Simulation summary

MACE-MPA-0 (machine-learned potential) run on MgVN2 (space group R-3m) finished: incompressibility = 171 GPa
TM run on tetragonal W8SiGe3 (space group P422) finished: formation energy from the elements = 0.1 eV/atom
LDA run on NiAs-type BaO (space group P63/mmc), +2.4% uniaxial strain along [1-100], other dimensions held finished: calculated smallest direct gap = 2.413 eV [measured: unstrained BaO (NaCl type, Fm-3m): smallest direct gap = 3.98 eV (single crystal, 2 K, direct gap at X point)]
HSE06 run on chalcopyrite zinc tin diarsenide, -1.6% strain applied along the [001] axis finished: strain averaged over the two transverse directions = 0.525 %
PBEsol run on tetragonal Mo2PtRh (space group P4/mmm) finished: direction-averaged ρλ = 7.676 10⁻¹⁶ Ω m², ρλ perpendicular to the c-axis = 6.740 10⁻¹⁶ Ω m², c-axis resistivity–mean free path product = 10.63 10⁻¹⁶ Ω m², Poisson's ratio (Voigt–Reuss–Hill average) = 0.265, polycrystalline longitudinal elastic wave velocity v_l = 6.140 km s⁻¹, v_t (polycrystal) = 3.470 km s⁻¹
MACE-MPA-0 (machine-learned potential) run on tetragonal BaNiPF (space group P4/nmm) (remark: doubtful: it relaxed to a cell whose proportions differ from the given one's by over 8%) finished: incompressibility = 91 GPa
SevenNet-0 (machine-learned potential) run on tetragonal BaSrGa2Ge2 (space group P4mm) finished: lowest zone-centre optic mode frequency (negative when imaginary) = 21.55 cm^-1
rVV10 run on AuF (space group I4/mmm) finished: lowest zone-centre optic mode frequency (negative when imaginary) = 38.59 cm^-1